- Sc2Cu2Sn [No. 65]: DFT-r2SCAN electrons per atom (filled shells, Sc 3d) 1.9, band centre from the Fermi level (filled shells, Sc 3d) -2.02 eV, electrons per atom (filled shells, Cu 3d) 9.7, band centre from the Fermi level (filled shells, Cu 3d) -3.54 eV, electrons per atom (filled shells, Sn 5s) 1.5, band centre from the Fermi level (filled shells, Sn 5s) -7.80 eV
- TlPuVO6 [No. 5]: r2SCAN+U electrons per atom (filled shells, Tl 6s) 1.9, band centre from the valence band top (filled shells, Tl 6s) -2.16 eV, electrons per atom (filled shells, Tl 6p) 0.4, band centre from the valence band top (filled shells, Tl 6p) -2.66 eV, electrons per atom (filled shells, Pu 6d) 1.5, band centre from the valence band top (filled shells, Pu 6d) -3.61 eV
- Cs5FeO4 [P21/c]: r2SCAN+U+rVV10 electrons per atom (filled shells, Cs 5p) 5.9, band centre from the valence band top (filled shells, Cs 5p) -8.69 eV, electrons per atom (filled shells, Fe 3d) 5.8, band centre from the valence band top (filled shells, Fe 3d) -4.53 eV, electrons per atom (filled shells, O 2p) 5.3, band centre from the valence band top (filled shells, O 2p) -1.40 eV
- MoNi9Zn2 [P4/mmm]: DFT-r2SCAN electrons per atom (filled shells, Mo 4d) 5.4, band centre from the Fermi level (filled shells, Mo 4d) -3.75 eV, electrons per atom (filled shells, Ni 3d) 8.9, band centre from the Fermi level (filled shells, Ni 3d) -2.07 eV, electrons per atom (filled shells, Zn 3d) 10, band centre from the Fermi level (filled shells, Zn 3d) -7.28 eV
- Nd4N2Te3 [No. 62]: r2SCAN+rVV10 electrons per atom (filled shells, Nd 5d) 1.7, band centre from the valence band top (filled shells, Nd 5d) -2.72 eV, electrons per atom (filled shells, N 2p) 4.0, band centre from the valence band top (filled shells, N 2p) -2.39 eV, electrons per atom (filled shells, Te 5s) 1.7, band centre from the valence band top (filled shells, Te 5s) -10.83 eV
- HfPd6Ge [Cmmm]: DFT-r2SCAN electrons per atom (filled shells, Ge 4p) 2.6, band centre from the Fermi level (filled shells, Ge 4p) -4.53 eV
- borane trimethylamine complex [No. 14]: r2SCAN+rVV10 electrons per atom (filled shells, N 2p) 4.0, band centre from the valence band top (filled shells, N 2p) -5.47 eV
- PbBiCu4FeS6 [No. 26]: DFT-r2SCAN electrons per atom (filled shells, Cu 3d) 9.7, band centre from the valence band top (filled shells, Cu 3d) -2.27 eV, electrons per atom (filled shells, Fe 3d) 6.4, band centre from the valence band top (filled shells, Fe 3d) -3.95 eV, electrons per atom (filled shells, S 3p) 4.8, band centre from the valence band top (filled shells, S 3p) -3.93 eV
- Sc2CuAl3 [No. 194]: DFT-r2SCAN electrons per atom (filled shells, Sc 3d) 1.9, band centre from the Fermi level (filled shells, Sc 3d) -1.54 eV, electrons per atom (filled shells, Cu 3d) 9.7, band centre from the Fermi level (filled shells, Cu 3d) -3.60 eV, electrons per atom (filled shells, Al 3p) 2.6, band centre from the Fermi level (filled shells, Al 3p) -3.24 eV
- Rb3Ca2US6 [No. 12]: r2SCAN+rVV10 electrons per atom (filled shells, Rb 4p) 6.0, band centre from the valence band top (filled shells, Rb 4p) -10.55 eV, electrons per atom (filled shells, U 6d) 2.7, electrons per atom (filled shells, U 5f) 2.8, band centre from the valence band top (filled shells, U 5f) -0.83 eV, electrons per atom (filled shells, S 3p) 5.0
- Mg3TiNi2 [No. 227]: DFT-r2SCAN electrons per atom (filled shells, Ti 3d) 3.2, band centre from the Fermi level (filled shells, Ti 3d) -1.93 eV, electrons per atom (filled shells, Ni 3d) 8.9, band centre from the Fermi level (filled shells, Ni 3d) -2.04 eV
- C22H18N4O6 [No. 2]: r2SCAN+rVV10 electrons per atom (filled shells, N 2p) 3.3, band centre from the valence band top (filled shells, N 2p) -5.37 eV
- LaRhSi [P4/nmm]: DFT-r2SCAN electrons per atom (filled shells, Si 3p) 2.7, band centre from the Fermi level (filled shells, Si 3p) -3.34 eV
- Na5V3F14 [No. 66]: r2SCAN+U electrons per atom (filled shells, V 3d) 2.9, band centre from the valence band top (filled shells, V 3d) -2.40 eV, electrons per atom (filled shells, F 2p) 5.7, band centre from the valence band top (filled shells, F 2p) -4.75 eV
- potassium lithium sulphate [No. 33]: DFT-r2SCAN electrons per atom (filled shells, K 3p) 6.0, band centre from the valence band top (filled shells, K 3p) -11.09 eV, electrons per atom (filled shells, S 3p) 1.2, band centre from the valence band top (filled shells, S 3p) -5.89 eV, electrons per atom (filled shells, O 2p) 5.0, band centre from the valence band top (filled shells, O 2p) -2.55 eV
- UMnB4 [Pbam]: DFT-r2SCAN electrons per atom (filled shells, U 6d) 2.8, band centre from the Fermi level (filled shells, U 6d) -4.44 eV, electrons per atom (filled shells, U 5f) 2.8, band centre from the Fermi level (filled shells, U 5f) -1.07 eV, electrons per atom (filled shells, Mn 3d) 5.7, band centre from the Fermi level (filled shells, Mn 3d) -2.31 eV
- Sr3BiMnO6 [No. 14]: r2SCAN+U electrons per atom (filled shells, O 2p) 5.2, band centre from the valence band top (filled shells, O 2p) -2.73 eV
- Pd8Al2Sb [No. 12]: DFT-r2SCAN electrons per atom (filled shells, Sb 5p) 3.2, band centre from the Fermi level (filled shells, Sb 5p) -4.48 eV
- Cs2AgHg2Br8 [No. 12]: r2SCAN+rVV10 electrons per atom (filled shells, Cs 5p) 6.0, band centre from the Fermi level (filled shells, Cs 5p) -7.40 eV, electrons per atom (filled shells, Ag 4d) 9.6, band centre from the Fermi level (filled shells, Ag 4d) -3.77 eV, electrons per atom (filled shells, Hg 5d) 9.9, band centre from the Fermi level (filled shells, Hg 5d) -6.74 eV
- Sr2Pd3ZnSb4 [No. 115]: DFT-r2SCAN electrons per atom (filled shells, Sb 5p) 3.9, band centre from the Fermi level (filled shells, Sb 5p) -3.31 eV
- germanium(IV) oxide [No. 155]: DFT-r2SCAN electrons per atom (filled shells, Ge 4s) 0.5, band centre from the valence band top (filled shells, Ge 4s) -7.42 eV, electrons per atom (filled shells, Ge 4p) 0.9, band centre from the valence band top (filled shells, Ge 4p) -3.88 eV, electrons per atom (filled shells, O 2p) 5.0, band centre from the valence band top (filled shells, O 2p) -2.02 eV
- ZnTeO4 [P2/c]: DFT-r2SCAN electrons per atom (filled shells, Zn 3d) 9.9, band centre from the valence band top (filled shells, Zn 3d) -3.97 eV, electrons per atom (filled shells, Te 5s) 0.7, band centre from the valence band top (filled shells, Te 5s) -10.12 eV, electrons per atom (filled shells, Te 5p) 1.3, band centre from the valence band top (filled shells, Te 5p) -5.83 eV
- FrSnSb [No. 186]: r2SCAN+rVV10 electrons per atom (filled shells, Sn 5s) 1.7, band centre from the valence band top (filled shells, Sn 5s) -6.98 eV, electrons per atom (filled shells, Sn 5p) 2.6, band centre from the valence band top (filled shells, Sn 5p) -2.64 eV, electrons per atom (filled shells, Sb 5s) 1.7, band centre from the valence band top (filled shells, Sb 5s) -9.26 eV
- K3NpO4(O2) [No. 14]: DFT-r2SCAN electrons per atom (filled shells, K 3p) 6.0, band centre from the valence band top (filled shells, K 3p) -12.60 eV, electrons per atom (filled shells, Np 6d) 1.7, band centre from the valence band top (filled shells, Np 6d) -3.84 eV, electrons per atom (filled shells, Np 5f) 3.6, band centre from the valence band top (filled shells, Np 5f) -2.45 eV